Task: estimate the MACE-MPA-0 (machine-learned potential) result for CuAu-ordered GaAlAs2 in P-4m2.
Answer: relative energy vs. R3m ordering -0.644 meV per atom

Q: What does DFT-PBEsol give for antimony arsenide in C2?
A: The relative energy vs. R3m ordering is 57.96 meV per atom.

Task: estimate the MACE-MPA-0+D3(BJ) (machine-learned potential) result for CaMgOS in Cm (remark: doubtful: the cells may differ in a second way, such as a distortion that only some of them made, so their differences needn't come from the stated change).
Answer: relative energy vs. R3m ordering 34.56 meV per atom

Q: What does RPBE give for Al2PAs in P-4m2?
A: The relative energy vs. R3m ordering is -1.513 meV per atom.

Q: What does DFT-PBE give for Sc4In3N7 in R-3m (R-3m order with 14% unlike pairs)?
A: The relative energy vs. R3m ordering is -8.301 meV per atom.

Task: estimate the DFT (LDA) result for Cd3HgSTe3 in Imm2.
Answer: relative energy vs. R3m ordering 0.162 meV per atom

Task: estimate the DFT-r2SCAN result for lithium gallium selenide in Ima2 (remark: doubtful: it includes the strain energy of another functional's geometry).
Answer: relative energy vs. R3m ordering -40.08 meV per atom

Task: estimate the LAK result for InGaN2 in F-43m (remark: doubtful: it includes the strain energy of another functional's geometry).
Answer: relative energy vs. R3m ordering -0.437 meV per atom

Task: estimate the DFT (LDA) result for Cd2SeTe in F-43m (remark: doubtful: it includes the strain energy of another functional's geometry).
Answer: relative energy vs. R3m ordering 0.306 meV per atom

Task: estimate the PET-MAD-S 1.6 (machine-learned potential) result for Y3Sc4N7 in R-3m (R-3m site ordering, fraction of unlike pairs = 14%).
Answer: relative energy vs. R3m ordering 0.932 meV per atom

Task: estimate the DFT-PBEsol result for ZnSnN2 in Ima2.
Answer: relative energy vs. R3m ordering -50.18 meV per atom

Task: estimate the PBEsol+D3(BJ) result for Zn2SSe in P-4m2.
Answer: relative energy vs. R3m ordering -2.985 meV per atom

Task: estimate the DFT-PBE result for Ge4SeS3 in Cm.
Answer: relative energy vs. R3m ordering -1.109 meV per atom

Task: estimate the PET-MAD-S 1.6 (machine-learned potential) result for B2NP in P-4m2 (Pm site ordering, fraction of unlike pairs = 67%).
Answer: relative energy vs. R3m ordering -10.33 meV per atom

Task: estimate the DFT-PBE result for Li2GaAlGe2 in F-43m.
Answer: relative energy vs. R3m ordering -0.042 meV per atom

Task: estimate the DFT-PBE result for GaAl3As3Sb in Imm2 (remark: doubtful: it includes the strain energy of another functional's geometry).
Answer: relative energy vs. R3m ordering 2.419 meV per atom

Task: estimate the DFT-PBE result for HfNbCN in P2/m (remark: doubtful: it includes the strain energy of another functional's geometry).
Answer: relative energy vs. R3m ordering 4.971 meV per atom

Q: What does DFT-PBE give for Al2NP in Ima2 (remark: doubtful: it includes the strain energy of another functional's geometry)?
A: The relative energy vs. R3m ordering is -26.59 meV per atom.

Q: What does DFT-r2SCAN give for Sr2SeSO2 in Cc (remark: doubtful: it includes the strain energy of another functional's geometry)?
A: The relative energy vs. R3m ordering is -15.26 meV per atom.

Q: What does MACE-MPA-0 (machine-learned potential) give for TaSSe in P2_1/m (remark: doubtful: it includes the strain energy of another functional's geometry)?
A: The relative energy vs. R3m ordering is -13.01 meV per atom.

Q: What does Stillinger-Weber (force field) give for CdHgS2 in F-43m?
A: The relative energy vs. R3m ordering is 0.003 meV per atom.

Task: estimate the DFT-HSE06 result for PbSnSTe in P2/m (remark: doubtful: it includes the strain energy of another functional's geometry).
Answer: relative energy vs. R3m ordering 1.017 meV per atom

Task: estimate the PBE+D4 result for Al2CO in F-43m (remark: doubtful: it includes the strain energy of another functional's geometry).
Answer: relative energy vs. R3m ordering 8.515 meV per atom

Q: What does SevenNet-0+D3(BJ) (machine-learned potential) give for Al2PSb in Ima2?
A: The relative energy vs. R3m ordering is -4.622 meV per atom.